Computed values

BiO4Sc in Cmmm, orthorhombic, Cd at the Sc position (CdSc), 1-in-4 replacement by DFT-PBEsol (remark: doubtful: the moment doesn't fit the electron count, so bands are partly filled on this k-mesh) => net spin magnetisation per cell 0.633 Bohr magnetons, largest single-site spin moment (m_max) 0.076 Bohr magnetons